{"compound": "MgBi2TiO6", "space_group": "R-3", "system": "(0001)-plane biaxial strain: +1.5%", "method": "PBEsol", "lattice strain Δd/d_0 of the (0001) planes [%]": -0.688}